compound; space group; case; theory; remark; atomic spin population (Voronoi partitioning) [electrons]; atomic s spin population ρ_s (PAW sphere) [electrons]; net p-electron spin within the atom's projector augmented-wave sphere [electrons]; d-orbital spin population in the atom's PAW sphere [electrons]
quartz (silicon dioxide); P3_221; Mg-As pair (Mg_Si–As_Si), charge 0, spin 1/2, about C1 symmetry, nucleus: Si with 4 O at 1.61 Å, 1.61 Å from the atom with the most spin; HSE06; HSE06, which gave the structure, may spread the hole too far; 0.000; -0.003; -0.004; 0.003